Simulation summary

1. PuLiKCl<sub>6</sub> (P-31c, No. 163): HSE calculated band gap 3.0 eV
2. KNaCuBr3 (P21/m): r²SCAN+rVV10 shifted to the HSE06 gap optical absorption edge at 1 μm⁻¹ (direct transitions only) 3.86 eV, calculated absorption onset energy minus bandgap 0.18 eV, optical absorption edge at 10 μm⁻¹ (direct transitions only) 5.75 eV, direct absorption coefficient at 589 nm 0.00 per μm, ideal solar cell efficiency η (thickness L = 0.5 μm, direct absorption) 0.3 %